Computed values

r2SCAN+U run on rutile MnF2 [P42/mnm] finished: modulus of rigidity = 30 GPa, Young's modulus of elasticity = 80 GPa [experimental value: shear modulus = 29.99 GPa (rutile, 293 K, Hill average of single-crystal constants, pulse ultrasonic)]
r²SCAN run on BaLaAuS3 [Cmcm, #63] finished: high-frequency dielectric constant ε∞ (r2SCAN) = 6.37